Calculated properties

Formula; Symmetry; Case; Functional; Remark; Result
La₄S₂TeSeH₄; C2/m; -1.5% biaxial strain in the (010) plane; r2SCAN meta-GGA; -; "frequency of the lowest Γ-point optical mode (negative values denote imaginary frequencies) 84.93 cm^-1; direction-averaged optical dielectric constant 7.420; mean long-wavelength refractive index 2.724"
Al₃P₂Sb; P3m1; -1.6% uniaxial strain along [11-20]; r2SCAN meta-GGA; -; calculated energy band gap 0.31 eV
Sn5S2Se2Te; R3m; -; PET-OMat-S (machine-learned potential); -; frequency of the lowest Γ-point optical mode (negative values denote imaginary frequencies) 23.56 cm^-1
ordered CdS₀.₂₅Se₀.₇₅; R3m; +2% biaxial strain in the (0001) plane; r2SCAN meta-GGA; without LO-TO splitting; top zone-centre optical mode 268 cm^-1